TlBiTi$_2$O$_6$ in No. 123 was studied in r²SCAN, where its ion-clamped dielectric constant equals 5.00.

Within r²SCAN, CdCl$_2$ in No. 166 is found to have an ion-clamped dielectric constant of 3.28.

Mg$_3$AlN$_3$ in No. 160 was studied in r²SCAN, where its ion-clamped dielectric constant equals 4.64, its frequency of the lowest-lying optical mode equals 159 cm⁻¹, its highest zone-centre phonon wavenumber with the longitudinal-optical (LO) correction equals 809 cm⁻¹ and its wavenumber span over which the real part of the dielectric function ε$_1$ is negative, within 770 to 1250 cm⁻¹ equals 6 cm⁻¹.

Within r²SCAN, SrGa$_2$Se$_4$ in No. 97 is found to have an ion-clamped dielectric constant of 5.89.

Within r²SCAN, RbSrCl3 in No. 62 is found to have an ion-clamped dielectric constant of 2.46.

Within r²SCAN, Ag$_3$Ir(CN)$_6$ in No. 12 is found to have an ion-clamped dielectric constant of 3.27, a lowest optical phonon frequency ω$_{opt}$(Γ) of 40 cm⁻¹ and a highest zone-centre phonon wavenumber with the longitudinal-optical (LO) correction of 2261 cm⁻¹.

Pb(N$_3$)Cl in No. 11 was studied in r²SCAN, where its ion-clamped dielectric constant equals 4.96.

CsRb2Ta(O2)4 in I-42m was studied in r²SCAN, where its ion-clamped dielectric constant equals 2.67, its lowest optical phonon frequency ω$_{opt}$(Γ) equals 33 cm⁻¹ and its highest zone-centre phonon wavenumber with the longitudinal-optical (LO) correction equals 898 cm⁻¹.

CsAuO$_2$ in No. 63 was studied in HSE, where its ion-clamped dielectric constant equals 3.17, its lowest optical phonon frequency ω$_{opt}$(Γ) equals 41 cm⁻¹ and its highest zone-centre phonon wavenumber with the longitudinal-optical (LO) correction equals 681 cm⁻¹.

ScP$_2$O$_6$F in No. 122 was studied in r²SCAN, where its ion-clamped dielectric constant equals 2.56, its lowest optical phonon frequency ω$_{opt}$(Γ) equals 62 cm⁻¹ and its highest zone-centre phonon wavenumber with the longitudinal-optical (LO) correction equals 1335 cm⁻¹.

BiSeBr in No. 62 was studied in r²SCAN, where its ion-clamped dielectric constant equals 9.21.

HgCdGeTe4 in I-4 was studied in r²SCAN, where its ion-clamped dielectric constant equals 11.25.

Within r²SCAN, GePSeS$_2$ in No. 14 is found to have an ion-clamped dielectric constant of 7.21.

Within r²SCAN, SrLu$_2$O(BO$_3$)$_2$ in No. 62 is found to have an ion-clamped dielectric constant of 3.04, a lowest optical phonon frequency ω$_{opt}$(Γ) of 27 cm⁻¹ and a highest zone-centre phonon wavenumber with the longitudinal-optical (LO) correction of 1488 cm⁻¹.

Within r²SCAN, Rb2GeF6 in P63mc is found to have an ion-clamped dielectric constant of 2.02, a lowest optical phonon frequency ω$_{opt}$(Γ) of 46 cm⁻¹, a highest zone-centre phonon wavenumber with the longitudinal-optical (LO) correction of 629 cm⁻¹ and a mean infrared-active phonon frequency of 101 cm⁻¹.

Bi$_4$Re$_2$O$_{13}$ in No. 4 was studied in r²SCAN, where its ion-clamped dielectric constant equals 4.41.